DFT results

According to HSE06, rhombohedral Al2 As2 Ge2 Sr1 [R-3m] has a computed smallest direct gap of 1.01 eV.